interstitial H in amorphous In-Ga oxide (In:Ga = 1:2), mean over samples by r2SCAN + transition-state theory (remark: a learned potential made the glass; the activation energy is too high, to judge by measurements) => log10 of the defect diffusion coefficient in cm²/s for charge state +1 at 100 °C -19.0, log10 of the defect diffusion coefficient in cm²/s for charge state +1 at 200 °C -15.3, log10 of the defect diffusion coefficient in cm²/s for charge state +1 at 300 °C -12.9, log10 of the defect diffusion coefficient in cm²/s for charge state +1 at 400 °C -11.2
isolated I⁰–Lu⁰ atom pair, lowest electronic state found, unrestricted calculation by scalar-relativistic Hartree-Fock (remark: unlike r2SCAN's) => net number of unpaired electrons at 0.4 Å 2, net number of unpaired electrons at 1.2 Å 2, net number of unpaired electrons at 1.3 Å 2
zinc blende AlN co-doped with 8.33% Ca and 8.33% Zr on the cation sites, stress-free, Al40Ca4Zr4N48 SQS supercell, one configuration by r2SCAN+rVV10 => average AIM (Bader) charge of Al 2.48 e, average AIM (Bader) charge of Zr 2.26 e, average AIM (Bader) charge of Ca 1.43 e, average AIM (Bader) charge of N -2.38 e
gas-phase reaction Ga(Me-amd) + H2O → Ga(OH) + HMe-amd, Me-amd: N,N'-dimethylacetamidinato by ωB97M(2)//PBE0-D3(BJ) (remark: not checked against measurements) => ΔH_rxn at 298 K -9.3 kJ/mol
tetragonal P42/nmc ZrO2 with Ce substituting 6.25% of the cations, -1% biaxial strain relative to the polar phase's (001) plane, lowest-energy orientation for this phase, one Zr30Ce2O64 SQS cell by LDA (remark: the same calculation in r2SCAN+rVV10 missed its lab check) => average low-frequency dielectric constant at constant strain 38.6, out-of-plane static permittivity at fixed strain, fourfold axis in plane 47.8, smallest principal static relative permittivity, strain-clamped 21.3, ε2^S (static, ε1^S ≤ ε2^S ≤ ε3^S, principal values) 46.7, highest principal static relative permittivity at constant strain 47.8
aqueous cleavage of the Si-Si bond of Si(OSiH3)(SiH3)(OH)-SiH3 (a cluster model of silicon with oxygen) by OH⁻, plus 3 explicit H2O, etchant conc. 1 M, proceeding associatively by r2SCAN-D4/SMD//B3LYP-D4 (remark: this method missed its lab check) => Gibbs free energy barrier at 25 °C (largest rise from the reactants or any preceding minimum) 46.1 kJ/mol, log10(k_Eyring/s⁻¹) per bond at 25 °C with 1 mol/L etchant 4.7
bond scission in SiH2I2* yielding SiHI2* + H* on hexagonal MoSi2(10-11) terminated by Si atoms by rev-vdW-DF2 (remark: this method missed its lab check; the saddle is mainly another motion than the bond's breaking; further bonds break past the saddle) => energy barrier for the surface reaction from the adsorbed initial state 0.18 eV, transition-state level on the energy profile, with the gas-phase reactant as zero -0.46 eV
β-Ga2O3 (C2/m) with 4.17% W occupancy of the Ga sublattice (N_W = 1.6×10²¹ cm⁻³), periodic neutral impurity centers of C1h symmetry, 6 O in the first coordination shell, pristine r2SCAN lattice vectors, non-SOC calculation by HSE06 on r2SCAN geometries (remark: not checked against measurements) => theoretical mean energy of the second-lowest majority-spin impurity band in the gap (above the valence band edge) 3.86 eV, theoretical bottom of the second-lowest majority-spin impurity band in the gap (above the valence band edge) 3.78 eV, theoretical top of the second-lowest majority-spin impurity band in the gap (above the valence band edge) 3.89 eV, filling of the second-lowest majority-spin impurity band in the gap 100 %, share on W of the second-lowest majority-spin impurity band in the gap 79 %, weight of the second-lowest majority-spin in-gap impurity band on the atoms neighboring W 14 %
dissociation of adsorbed AlClF2 into AlF2* and Cl* on Al-terminated Al3Ti(110) by harmonic transition-state theory on RPBE//rev-vdW-DF2 => lg(k_fwd/s⁻¹) at 200 °C 8.6, lg(k_fwd/s⁻¹) at 300 °C 9.4, lg(k_fwd/s⁻¹) at 400 °C 9.9, log10(k_rev/s⁻¹) at 300 °C, per site at unit coverages 11.8, log10 of the reaction probability per gas-surface collision at 300 °C 0.0
indium gallium oxide (amorphous, 1 In per 1 Ga), Ga atom (bonded to 4 O at 1.82 to 1.90 Å) (the higher in coupling of 2 such), pristine, quenched model 4 by r2SCAN (remark: such values missed their lab check; a learned potential made the glass) => ⁷¹Ga quadrupolar coupling constant C_Q 24.7 MHz, asymmetry ηQ of the quadrupole coupling tensor 0.34
bixbyite indium oxide, Fe substituting for In (Fe_In), charge +1, spin 2, on the In site with 6 O at a mean 2.19 Å, about C2 symmetry, nucleus: O with 1 Fe at 1.87 Å and 3 In at 2.29 to 2.39 Å, 1.87 Å from the atom with the most spin, mean of 2 alike by DD-PBE0 on HSE06 geometries => a_iso(¹⁷O) -5.49 MHz, ¹⁷O dipolar hyperfine coupling T (A∥ = a_iso + 2T) 5.10 MHz, ¹⁷O quadrupolar coupling constant CQ -6.08 MHz, spin density integrated over the atom's Voronoi cell -0.009 electrons
the aqueous reaction H3PO4 + Ge(OH)3(OGeF(OH)2) → P(O)(OH)2(OGeF(OH)2) + Ge(OH)4, undissociated molecules at 1 mol/L in pure water, no explicit solvent by ωB97M-V/C-PCM//B3LYP-D4 (remark: checked against only a few measurements) => Gibbs free energy of reaction at 25 °C 5.7 kJ/mol